{"compound": "Co2NiPt3Cu6 intermetallic", "space_group": "C2/m", "method": "DFT-HSE06", "remark": "doubtful: the run may have ended in a false, metastable or unconverged electronic or spin state", "E_mix (ref. CoPtCu2 and NiPtCu2, both R-3m) [meV atom⁻¹]": -14.93}